Calculated properties

Task: estimate the r²SCAN result for AlMn6Ge [No. 123].
Answer: Fermi-level spin polarization magnitude 45 %

Q: What does r2SCAN+U give for FeBi2O6 [No. 150] (remark: the magnetic order is undecided)?
A: The Fermi-level spin polarization magnitude is 17 %.

Q: What does r²SCAN give for perovskite FeCaO3 [No. 62] (remark: the magnetic order is undecided)?
A: The Fermi-level spin polarization magnitude is 2 %.

Q: What does r²SCAN give for C1b SnPtMn?
A: The Fermi-level spin polarization magnitude is 26 %.